Computed values

Crystal & Case & Theory & Remark & Result \\
\hline
bare (110) surface of GaSb & etch step HF(g) → F (on 1 Ga) + H (on 1 Sb) (HF splitting its H-F bond, starting over Ga and Sb), computational cell spanning 1.58 nm² in the surface plane & rev-vdW-DF2//r2SCAN+rVV10 & not checked against measurements & activation energy from the adsorbed state 0.43 eV; ΔE_TS vs. isolated reactants 0.04 eV; reverse barrier 0.43 eV \\
H/Ge(100)-(2×1) with H-Ge-Ge-H dimers & etch step (*Ge)2Ge(OH)2 + H2O(g) → (*Ge)Ge(OH)3 + *GeH (H2O breaking the Ge-Ge back bond; once the site has reacted with 1 H2O), computational cell spanning 1.28 nm² in the surface plane & RPBE//r2SCAN+rVV10 & r2SCAN+rVV10 missed its lab check on barriers & activation energy from the adsorbed state 1.66 eV; ΔE_TS vs. isolated reactants 1.44 eV; reverse barrier 0.75 eV \\
tetragonal α-cristobalite SiO2(101) slab covered by 2.4 OSi(CH3)3 and 2.4 OH per nm² & etch step (*O)Si(CH3)3 + HF(g) + H2O(g) → (*O)SiF(CH3)2 + CH4(g) + H2O(g) (HF replacing CH3, with H2O as the proton's relay), simulation cell with a 1.63 nm² cross-section parallel to the surface & ωB97M-V//r2SCAN+rVV10 with a CCSD(T) cluster correction & r2SCAN+rVV10 missed its lab check on barriers; a higher saddle may lie on the way & activation energy from the adsorbed state 2.68 eV; ΔE_TS (relative to the separated reactants) 1.38 eV; reverse activation barrier relative to the adsorbed products 3.72 eV \\
Si(110) with a monolayer of F (one on each outermost Si atom) & etch step (*Si)(*SiF)2SiF + Cl(g) → (*Si)(*SiF)SiClF + *SiF• (Cl• breaking the Si-Si chain bond), computational cell spanning 1.25 nm² in the surface plane & r2SCAN+rVV10 & this method missed its lab check on barriers; a barrierless path may exist; a lower path may exist; any barrier to the etchant's arrival is left out; other bonds change too; semilocal DFT tends to lower or remove radicals' barriers; the saddle covers only a later part of the step; the saddle may be that of another motion & activation energy barrier with the start of the path taken as zero 1.32 eV \\
otherwise hydrogen-covered Al0.5Ga0.5N(0001) surface & reaction NH3(g) + CH3* → NH2* + CH4(g) (exchange with a surface group; the molecule's H atom bonds to the surface group's C atom, and the rest of the molecule stays on the surface) at a surface Ga atom, H on three top atoms in four, a neighbouring Ga bears H, 1.02 nm² cell & rev-vdW-DF2//r2SCAN+rVV10 & not checked against measurements; one random arrangement of the alloy & activation energy from the adsorbed state 1.47 eV; ΔE_TS (vs. separated reactants) -0.75 eV; activation barrier for the reverse reaction, starting from the adsorbed products 0.60 eV \\
hydroxylated bixbyite In2O3(111) with 3.4×10¹⁴ cm⁻² bridging OH groups & reaction O-H* + InMe2(OiPr) → O-InMe(OiPr)* + CH4 (first ligand exchange), cell cross-section 1.78 nm² parallel to the surface & r2SCAN+rVV10 & this method missed its lab check on barriers & activation energy from the adsorbed state 1.54 eV; energy of the transition state above the separated reactants -1.25 eV; E_a,rev (from adsorbed products) 1.38 eV \\
amorphous-phase Al2O3, θ(F) = 7.2 nm⁻² & ligand transfer F* + Zn(CH3)2 → CH3* + ZnF(CH3), which hands CH3 to a top Al atom (originally bonded to 2 O and 2 F), simulation cell with a 1.11 nm² cross-section parallel to the surface & RPBE//r2SCAN+rVV10 & r2SCAN+rVV10 missed its lab check on barriers; one patch of a glass that a learned potential made; the surface is metastable, as it has a lower form & activation energy from the adsorbed state 0.48 eV; ΔE_TS (relative to the separated reactants) 0.71 eV; reverse activation barrier relative to the adsorbed products 0.77 eV \\
fluorinated (-111)-oriented slab of monoclinic ZrO2 with 18.0 × 10¹⁴ fluorine atoms per cm² & ligand transfer F* + BCl3 → Cl* + BFCl2, which hands Cl to a top Zr atom (originally bonded to 5 F and 3 O; already with 1 Cl in place of as many F), simulation cell with a 1.33 nm² cross-section parallel to the surface & RPBE//r2SCAN+rVV10 & r2SCAN+rVV10 missed its lab check on barriers; a lower path may exist; a surface atom is also pulled from its site; the starting surface has a lower form; the surface is metastable, as it has a lower form & activation energy from the adsorbed state 0.42 eV; ΔE_TS (relative to the separated reactants) 0.73 eV; reverse activation barrier relative to the adsorbed products 0.92 eV; E_a,overall (largest rise from any state to a later one, incl. desorption) 0.73 eV \\
hydroxylated wurtzite ZnO(10-10) with 3.0 terminal OH, 3.0 bridging OH and 3.0 H2O per nm² & reaction O-H* + Sn(NMe2)4 → O-Sn(NMe2)3* + HNMe2 (first ligand exchange), cell cross-section 1.34 nm² parallel to the surface & RPBE//r2SCAN+rVV10 & r2SCAN+rVV10 missed its lab check on barriers; a barrierless path may exist & activation energy from the adsorbed state -0.02 eV; energy of the transition state above the separated reactants 1.09 eV; E_a,rev (from adsorbed products) 0.16 eV; E_a,overall incl. desorption (largest energy increase from any state to a later one) 1.11 eV \\
amorphous Si3N4 surface terminated with 4.3 NH2 and 4.3 NH per nm² & etch step (*N)2SiF2 + HF(g) + HF(g) → (*N)SiF3 + *NH + HF(g) (HF breaking the Si-N back bond, with a second HF as the proton's relay; once the site has reacted with 1 HF), fourfold-coordinated Si, initially 1.59/1.61 Å from its F neighbors and 1.73/1.75 Å from its N neighbors, 1.73 Å bond dissociates, 1.16 nm² simulation cell & RPBE//r2SCAN+rVV10 & r2SCAN+rVV10 missed its lab check on barriers; a higher saddle may lie on the way; a proton is already shared or passed in the adsorbed state; its edge-sharing tetrahedra may be unusually reactive; one patch of a glass that a learned potential made; one site of one small amorphous model; the surface is metastable, as it has a lower form & activation energy from the adsorbed state 1.59 eV; effective activation energy E_a,eff (largest rise from any state to any subsequent state, desorption included) 1.59 eV \\
fluorinated anatase TiO2(101) with terminal F at 5.2 per nm² and bridging F at 5.2 per nm² & etch step *TiF2 + HF(g) → *TiF2-F + H (on 1 O) (HF splitting its H-F bond), computational cell spanning 1.16 nm² in the surface plane & r2SCAN+rVV10 & not checked against measurements & activation energy from the adsorbed state 1.07 eV; ΔE_TS vs. isolated reactants 0.80 eV; reverse barrier 0.40 eV \\
clean Al(111) & reaction Et* → CH2=CH2* + H* (ligand's decomposition on a metal; following C2H6 → Et* + H), cell cross-section 1.10 nm² parallel to the surface & r2SCAN+rVV10 & - & ΔE‡ 1.53 eV; reverse barrier 0.27 eV \\
clean GaAs (110) & reaction Zn(C2H5)2(g) → ZnC2H5* + C2H5* (dissociative adsorption; ZnC2H5 goes to the As atom and C2H5 to the Ga atom) at two top atoms that face each other across a trough (bare Ga and bare As), cell cross-section 1.35 nm² parallel to the surface & r2SCAN+rVV10 & this method missed its lab check on barriers & activation energy from the adsorbed state 0.06 eV; energy of the transition state above the separated reactants -0.94 eV; reverse barrier 0.22 eV; energetic span of the reaction path (largest rise from any state to a later one) 0.06 eV \\
hydroxylated monoclinic-phase HfO2 (-111), OH site density 2.3 per nm² terminal plus 2.3 per nm² bridging & reaction O-H* + W(NtBu)2(NMe2)2 → O-W(NtBu)2(NMe2)* + HNMe2 (first ligand exchange), cell cross-section 1.31 nm² parallel to the surface & ωB97M-V//r2SCAN+rVV10 & r2SCAN+rVV10 missed its lab check on barriers; a lower path may exist & activation energy from the adsorbed state 0.23 eV; energy of the transition state above the separated reactants -1.96 eV; E_a,rev (from adsorbed products) 0.02 eV \\
otherwise clean Si(111)-(2×2) with adatoms & reaction F* + H* → HF(g) (recombinative desorption) at an adatom and the nearest rest atom (Ge-F and Ge-H), cell cross-section 1.54 nm² parallel to the surface & RPBE//r2SCAN+rVV10 & r2SCAN+rVV10 missed its lab check on barriers & ΔE‡ 1.83 eV; E_a,rev (from adsorbed products) 0.53 eV \\